{"formula": "Hg5Cu", "sg": "P4/mmm", "xc": "r²SCAN", "average volume per atom [Å³ per atom]": 22}
{"formula": "Mg2Cd2ZnSe5", "sg": "Imm2", "xc": "PBEsol", "bulk modulus [GPa]": 52}
{"formula": "AlPt4Ti", "sg": "Cmmm, orthorhombic", "case": "+1% biaxial strain in the (001) plane", "xc": "MVS", "computed energy band gap [eV]": 0.0}
{"formula": "ordered TiTe0.75Se0.25", "sg": "C2, monoclinic", "xc": "PET-OMat-S (machine-learned potential)", "minimum optical phonon frequency ω_min at the Γ point (imaginary modes negative) [cm⁻¹]": 98.13}